Crystal; Functional; Remark; Rate constant kex(25 °C) per path for exchange with a surface atom [s⁻¹]; Rate constant kex(100 °C) per path for exchange with a surface atom [s⁻¹]; Rate constant kex(250 °C) per path for exchange with a surface atom [s⁻¹]; Rate constant kex(400 °C) per path for exchange with a surface atom [s⁻¹]
a single Mo adatom on Cu(111) with Au in a quarter of its top layer; transition-state theory on PBEsol with r²SCAN+rVV10's prefactor; "not checked against measurements; the added element's arrangement is assumed; the prefactor is assumed, and may be tenfold off"; 0.0020; 2.0; 5400; 420000